When AlGaPAs in No. 26 (under +2.4% shear between [001] and [010]) is calculated with PBE+D3(BJ), the mh* (harmonic average over directions) is 0.265 m₀.

We ran r2SCAN on In2AlGaP3As in Amm2 and found that its heat of formation is -0.5 eV per atom.

When ordered Sc0.5In0.5N in No. 123 (ε_[110] = +1.2%, uniaxial) is calculated with LDA, the calculated minimum direct band gap is 0.915 eV.

When FeMo7 in No. 229 is calculated with SevenNet-0 (machine-learned potential), the mean atomic volume is 15 Å^3/atom.

When SnPtS2Se2 in No. 156 (under +3.38% shear between [11-20] and [0001]) is calculated with r2SCAN, the calculated Eg is 0.2 eV.

When fcc thorium (initially FCC) is calculated with SevenNet-l3i5 (machine-learned potential), the longitudinal sound speed in the polycrystalline material is 2.660 km/s, the shear sound speed (polycrystalline) is 1.313 km/s and the Debye characteristic temperature from elastic data is 138.0 K. Experimentally, it has a longitudinal speed of sound of 2850 m/s (fcc), a transverse speed of sound of 1.516 km/s (298 K, quasi-isotropic) and a Debye temperature of 163 K (low temperature limit).

When Ba2ZrTiO6 in No. 225 ((001) biaxial strain, ε = -1%) is calculated with PBEsol, the lowest zone-centre optic mode frequency (negative when imaginary) is 90.30 1/cm.

We ran PBEsol on LaScTa2O8 in No. 3 and found that its calculated Eg is 3.9 eV.

When NbMoIr6 in No. 187 is calculated with SevenNet-0 (machine-learned potential), the mean atomic volume is 15 Å^3/atom.

When ordered Ta0.75Nb0.25Ir2 in No. 156 (lattice fixed to that of Ta3NbCo8) is calculated with PBEsol, the average DOS within approximately ±0.4 eV of the Fermi level is 0.740 states/eV per atom.

When HfSi2N4 in No. 11 is calculated with PBEsol, the density is 5.642 g/cc, the average nearest-neighbor distance is 1.780 Å, the cell length a is 7.837 Å, the length of lattice vector b is 3.051 Å, the cell parameter along the c axis is 7.897 Å and the interaxial angle β in the conventional cell is 115.0 deg.

When Ta2VN3 in No. 71 is calculated with revPBE, the net magnetization is 0.2 Bohr magnetons per atom.